Computed values

With ωB97M-V//r²SCAN+rVV10, we obtain for the reaction Al* + 3 F* + H2(g) → Al vacancy + AlHF2(g) + HF(g) at a top Al atom (originally bonded to 5 F) on fivefold-coordinated site on the α-AlF3 (01-12) surface (1.92 nm² cell) (remark: r2SCAN+rVV10 missed its lab check on which materials etch) an overall ΔE per removed atom of 6.97 eV.

Calculations on the gas-phase dissociative ionization e⁻ + CF3Cl → CF2Cl + F⁺ + 2 e⁻ with B2GP-PLYP-D3(BJ)//ωB97X-D3(BJ) (remark: this method's mean absolute error is over its lab check's limit) yield a thermochemical onset at 0 K of 22.49 eV.

Calculations on Si3H8 adsorbed on Ni/Si-terminated NiSi(111) with rev-vdW-DF2 (remark: some starts fell apart, so it may be short-lived) yield a ΔE_ZPE upon adsorption of -0.01 eV, an adsorbate net charge from Bader charge analysis of -0.05 e, a ΔΦ (after minus before adsorption) at one adsorbate per 1.16 nm² of -0.35 eV and an upper end of the adsorbate's harmonic vibrational spectrum of 2168 cm⁻¹.

Calculations on acetic acid adsorbed on bare β-Ga2O3(010) (coverage 0.73 per nm², reacted: split into C2H3O2 (on Ga) and H (on O), 1 O-H bond opened) with r²SCAN+rVV10 (remark: the surface is metastable, as it has a lower form; other products may be lower) yield a reactive adsorption energy relative to the gas-phase molecule (negative = exothermic) of -3.43 eV.

With r²SCAN+rVV10, we obtain for a freestanding WSe2 monolayer with adsorbed AlCl3 (coverage 0.66 per nm², intact) a d_min(Al_ads-Se_surf) of 2.67 Å and a maximum change in Al–Cl bond length upon adsorption of 0.031 Å.

Calculations on gaseous Co(thd)2 (thd: 2,2,6,6-tetramethyl-3,5-heptanedionato) with ωB97M(2)//PBE0-D3(BJ) yield an energy of the doublet relative to the quartet of 1.3 kJ/mol.

With r2SCAN, we obtain for tetragonal Ir2ZnB2 (space group I4/mmm) (r2SCAN structure) a ballistic conductance per unit area across the (001) plane of 0.0934 ×10¹⁵ S/m², a ballistic conductance per unit area across the (100) plane of 0.245 ×10¹⁵ S/m², a ballistic conductance per unit area across the (110) plane of 0.253 ×10¹⁵ S/m², a ballistic conductance per unit area across the (101) plane of 0.239 ×10¹⁵ S/m² and a ballistic conductance per unit area across the (111) plane of 0.250 ×10¹⁵ S/m².

With ωB97X-D3(BJ), we obtain for gaseous CuCp(CO) (name: carbonyl(cyclopentadienyl)copper) a smallest copper–carbon internuclear separation (central atom to ligand) of 1.801 Å, a longest center-to-ligand Cu–C distance of 2.192 Å and an angle subtended at Cu by C and the cyclopentadienyl ring centre of 180 deg.